First-principles data

r2SCAN run on CrRh3 (Pmmn) finished: average QTAIM atomic volume of Cr = 9.6 Å³, average QTAIM atomic volume of Rh = 14.8 Å³
r2SCAN run on cubic MgHfNi₂ (Fm3̄m) finished: average QTAIM atomic volume of Mg = 5.2 Å³, average QTAIM atomic volume of Hf = 14.4 Å³, average QTAIM atomic volume of Ni = 19.4 Å³
r2SCAN run on Pr2H4S (R-3m) finished: average QTAIM atomic volume of Pr = 18.6 Å³, average QTAIM atomic volume of H = 8.6 Å³, average QTAIM atomic volume of S = 26.3 Å³
r2SCAN run on monoclinic Ca₂PtSnO₆ (P2₁/c) finished: average QTAIM atomic volume of Ca = 11.3 Å³, average QTAIM atomic volume of Pt = 12.5 Å³, average QTAIM atomic volume of Sn = 9.8 Å³, average QTAIM atomic volume of O = 12.5 Å³